Simulation summary

CsScTe$_{2}$ (C2/c)
functional: DFT-LDA
cell volume per atom: 41.0 Å^3/atom

Hf$_{3}$C$_{2}$P (P-3m1)
functional: HSE12s+SOC
cell volume per atom: 14.2 Å^3/atom

Sc$_{2}$Al$_{2}$GeO$_{8}$ (C2/m)
functional: rigid-ion Morse (force field)
cell volume per atom: 10.6 Å^3/atom

Rb$_{2}$Au$_{2}$SeTe (Amm2)
functional: DFT (PBEsol)
cell volume per atom: 34.7 Å^3/atom